Calculated properties

* YAl2N3 in Cmc21, constrained to the InAl2N3 lattice: r2SCAN-L calculated smallest direct gap 2.976 eV
* KLiO in I4/mmm: HSE06 hybrid DFT calculated smallest direct gap 2.859 eV
* Ga4BAs5 in I-4m2, constrained to the Ga4BP5 lattice: HSE06 hybrid DFT calculated smallest direct gap 1.017 eV
* RbLiCdO2 in P3m1: HSE06 hybrid DFT calculated smallest direct gap 2.720 eV
* MnRe3Ga4Si4 in I4mm, -1.5% uniaxial strain along [110]: revPBE0 calculated smallest direct gap 1.839 eV
* Rb2CdF4 in I4/mmm: GGA-PBEsol calculated smallest direct gap 4.750 eV
* Al4P2AsSb in Amm2, (001)-plane biaxial strain: -0.75%: GGA-PBEsol calculated smallest direct gap 0.542 eV
* Rb2ZnCl4 in I4/mmm: DFT-LDA calculated smallest direct gap 3.359 eV